formula & system & functional & remark & reaction energy ΔE_r to the isolated products [eV] \\
\hline
otherwise clean, 2×1-reconstructed (001) face of silicon with rebonded steps of type SB & reaction Br* + H* → HBr(g) (recombinative desorption) at two neighbouring rebonded atoms at a step's foot (Si-Br and Ge-H), 4.73 nm² simulation cell & r2SCAN+rVV10 & not checked against measurements; a structure isn't fully relaxed; the steps were kept buckled, though a level form with spins is lower in some methods & 2.68 \\